Calculated properties

Within PBE, CuAu-ordered Ga₀.₅Al₀.₅N is found to have an isotropic shear modulus μ (Hill approximation) of 110.8 GPa, an E_VRH of 276.4 GPa, an elastic constant C11 of 366.7 GPa, an elastic constant C12 of 43.04 GPa and an elastic constant C13 of 139.6 GPa.